a-SiO₂ on a-InGaZnO₄, O vacancy with added 2 F (charge 0; 1.3 Å into the amorphous InGaZnO4 from the interface; nearest its centre are F at 1.1 Å, F at 1.3 Å and In at 2.3 Å) in a stack / PBEsol on HSE06 geometries (remark: atoms' shifts narrowly missed their lab check; one small model of the interface) / defect-induced In 3d BE shift in the initial-state approximation (one atom, 3.6 Å from the defect center) 0.15 eV / initial-state ΔBE(O 1s) due to the defect (single atom, lower ΔBE of 2 site types 3.7 Å from defect center) -0.25 eV / defect-induced O 1s core-level binding energy shift (initial-state approximation, single atom at 3.7 Å from the defect centre, higher-valued of 2 groups there) -0.18 eV / defect-induced Ga 2p BE shift in the initial-state approximation (one atom, 3.7 Å from the defect center) -0.10 eV / defect-induced Zn 2p BE shift in the initial-state approximation (one atom, 3.7 Å from the defect center) 0.02 eV / defect-induced O 1s BE shift in the initial-state approximation (one atom, 4.3 Å from the defect center) -0.19 eV